{"formula": "P21/c La2SiO5(100) on Fm-3m HfO2(110)", "xc": "r²SCAN+rVV10 with HSE06 band edges", "valence offset (film less substrate) [eV]": -0.15, "conduction offset (film less substrate) [eV]": 0.66}
{"formula": "tetragonal AlInP2 (112) [zincblende (110)]/zircon-type HfSiO4 (101) heterojunction", "xc": "r²SCAN+rVV10 with HSE06 band edges", "valence offset (film less substrate) [eV]": 2.72, "conduction offset (film less substrate) [eV]": -2.38}
{"formula": "C2/c Y2GeO5(20-1) on F-43m AlP(110)", "xc": "r²SCAN+rVV10 with HSE06 band edges", "valence offset (film less substrate) [eV]": -2.39, "conduction offset (film less substrate) [eV]": 1.21}
{"formula": "cubic BeS (110)/rhombohedral AlF3 (10-14) heterojunction", "xc": "r²SCAN+rVV10 with HSE06 band edges", "valence offset (film less substrate) [eV]": 5.05, "conduction offset (film less substrate) [eV]": -1.62}